DFT results

O vacancy with 2 neighboring O replaced by 2 N, near the a-Al₂O₃/a-SiO₂ interface, 0.6 Å into the a-Al₂O₃ from interface 1
functional: DFT (r2SCAN)
remark: one site in one model; includes a wider rearrangement of the stack; not checked against measurements
passivation energy relative to N₂ and O₂ molecular reservoirs (negative = exothermic), EF at midgap of amorphous Al₂O₃: 6.73 eV

an O vacancy with 2 N in place of 2 O beside it near the interface of amorphous HfO2 on amorphous In2O3, 1.3 Å into the amorphous In2O3 from interface 1
functional: DFT (r2SCAN)
remark: one site in one model; a nearby site is lower; a lower state of another sort isn't counted; a lower structure may be missing; the defect moves or rebonds away from this site; an unsure charge correction; not checked against measurements
passivation energy relative to N₂ and O₂ molecular reservoirs (negative = exothermic), EF at midgap of amorphous In₂O₃: 5.96 eV

O vacancy with 2 neighboring O replaced by 2 N, near the a-HfO₂/a-SiO₂ interface, 1.2 Å into the a-HfO₂ from interface 1
functional: HISS
remark: one site in one model; a nearby site is lower; a lower state of another sort isn't counted; a lower structure may be missing; not checked against measurements
passivation energy relative to N₂ and O₂ molecular reservoirs (negative = exothermic), EF at midgap of amorphous HfO₂: 7.77 eV